DFT results

Within GGA-PBEsol, CoPS (Pmn2₁) (remark: without LO-TO splitting) is found to have a highest Γ-point phonon frequency of 464 1/cm.